Computed values

| Formula | Space group | System | experiment | Method | Remark | Result |
|---|---|---|---|---|---|---|
| Na3ClI2 | P-3m1, trigonal | - | - | LDA | - | formation energy -1.88 eV per atom |
| TaW6 | I4/mmm | +1.5% biaxial strain in the (001) plane | - | r2SCAN | - | density of states within about 0.2 eV of the Fermi level 0.333 states/eV per atom |
| Al2GaScN4 | P3m1, trigonal | - | - | LDA | - | hole mass (harmonic mean over directions) 0.682 m_e |
| GaInN2 | P-4m2, tetragonal | (001) plane strained biaxially by -1% | - | r2SCAN | - | energy relative to the unstrained cell 1.757 meV/atom; mean in-plane stress, positive in tension -2.051 GPa |
| NbTaO5 | Pm, monoclinic | - | - | PBEsol | - | shortest distance from O to its first shell of neighbours 1.868 Å; longest distance from O to its first shell of neighbours 2.160 Å |
| NiPdCoMn | Pmm2, orthorhombic | (010) plane strained biaxially by +2% | - | PBE | - | magnetic moment 1.62 μB per atom |
| AlB2-type NbB2 | P6/mmm | - | - | SevenNet-l3i5 (machine-learned potential) | - | volume 9.4 Å³ per atom |
| AlCuCoW | P4mm, tetragonal | uniaxial strain ∥ [100]: +2% | - | revTPSS | - | density of states within about 0.2 eV of the Fermi level 0.540 states/eV per atom; mean Fermi velocity 3.733 10⁵ m/s |
| NbTaC2 | P4/mmm, tetragonal | - | - | PET-OMat-S (machine-learned potential) | - | volume 11.3 Å³ per atom |
| LuYO3 | R32, rhombohedral | - | - | PBE | without LO-TO splitting | highest zone-center phonon 577 cm⁻¹ |
| In4AsP3 | Cc | - | - | PBEsol | doubtful: it includes the strain energy of another functional's geometry | energy relative to the Cm order with 42% unlike pairs -0.453 meV/atom |
| L12 Au3Pt | Pm-3m, cubic | - | - | PET-OMAD-S (machine-learned potential) | - | longitudinal speed of sound in a polycrystal 3.355 km/s; transverse speed of sound in a polycrystal 1.179 km/s; elastic Debye temperature 157.2 K |
| AgSe | Pnma | - | - | PBE | - | electron effective mass 0.44 electron masses |
| AlAuY2Se5 | P3m1, trigonal | - | - | rev-vdW-DF2 | - | density of states within about 0.2 eV of the Fermi level 0.141 states/eV per atom |
| In | Im-3m | -2% uniaxial strain along [111] | unstrained In (phase not stated): band gap 0 eV (a metal, no gap) | PBE | - | calculated band gap 0.00 eV |
| K2CdF2I2 | P4/mmm | - | - | HSE06@PBE | - | calculated smallest direct gap 3.730 eV |